DFT results

| formula | symmetry | system | theory | remark | Ca-43 hyperfine principal value with the smallest modulus [MHz] | intermediate-magnitude principal value of the ⁴³Ca hyperfine tensor [MHz] | largest principal ⁴³Ca hyperfine interaction constant by absolute value [MHz] |
|---|---|---|---|---|---|---|---|
| wurtzite GaN | P63mc | defect pair of a substitutional Ca impurity at the Ga site and a substitutional Cd impurity at the Ga site, charge -1, spin 1/2, about Cs symmetry, nucleus: Ca with 4 N at 2.21 to 2.25 Å, part of the defect, 2.24 Å from the atom with the most spin | HSE06 | the isotropic part lacks core polarization | -8.19 | -8.30 | -25.0 |